Compound, Space group, Theory, Result
Ba2P7Br, "P21/m, No. 11", r2SCAN, density 3.61 g/cm³; energy above competing phases -23 meV/atom; cohesive energy 3.85 eV/atom
AgAl3As2Se2, "P-4m2, No. 115", HSE06, theoretical least direct gap 2.07 eV
Sr3ZnSb2O9, "P-3m1, No. 164", r2SCAN, formation energy -2.32 eV/atom
Mn3Co8Si5, "Pm-3m, No. 221", "r2SCAN+DMFT at 600 K with a fixed double counting, paramagnetic", paramagnet's gap by DMFT 0.0 eV; largest instantaneous local moment along one axis by DMFT 3.48 μB; paramagnet's largest lasting local moment along one axis by DMFT 3.27 μB